DFT-HSE06 predicts that Y4PdZn (P4/mmm) has a bulk modulus of 57 GPa.

MACE-MPA-0 (machine-learned potential) predicts that W2TiCuAl8 (P312) has a bulk modulus of 140 GPa.

DFT-HSE06 predicts that NiAuIn (Imma) has a bulk modulus of 106 GPa.

HISS predicts that Cd2Si (Fm-3m) has a bulk modulus of 64 GPa.

PET-OMAD-S (machine-learned potential) gives Ga2SSe2 (Imm2) a bulk modulus of 30 GPa.

DFT-PBEsol predicts that ScAgS2 (P3m1) has a bulk modulus of 80 GPa.

DFT-PBEsol gives Zn8S5Te3 (P3m1) a bulk modulus of 64 GPa.

DFT-PBEsol gives KLiCdSe2 (P3m1) a bulk modulus of 31 GPa.

PET-OMAD-S (machine-learned potential) gives Mo3CuAl4 (P4/mmm) a bulk modulus of 172 GPa.

PET-OMAD-S (machine-learned potential) predicts that gallium arsenate (I-4) has a bulk modulus of 24 GPa.

PET-OMat-S (machine-learned potential) predicts that CaRh2GaSi (I4mm) has a bulk modulus of 99 GPa.

rev-vdW-DF2 gives MgBi2O6 (P-31m) a bulk modulus of 103 GPa.